Computed values

| Formula | Symmetry | Method | Remark | Result |
|---|---|---|---|---|
| Pd₃FeCu₂ | No. 123 | PBEsol+DMFT | - | largest lasting moment of a d shell in the paramagnet 2.962 μB; largest instantaneous moment of a d shell 3.060 μB |
| NbCr₃C₄ | No. 221 | PBEsol+DMFT | - | largest lasting moment of a d shell in the paramagnet 1.151 μB; largest instantaneous moment of a d shell 2.201 μB; mass enhancement of the quasiparticles 2.431 |
| CrRu2In | R-3m | PBEsol+DMFT | not the ground state | largest lasting moment of a d shell in the paramagnet 1.894 μB; largest instantaneous moment of a d shell 2.626 μB; mass enhancement of the quasiparticles 2.726 |
| LaCoZnGa₂ | No. 119 | PBEsol+DMFT | - | largest lasting moment of a d shell in the paramagnet 1.187 μB; largest instantaneous moment of a d shell 1.697 μB; mass enhancement of the quasiparticles 3.048 |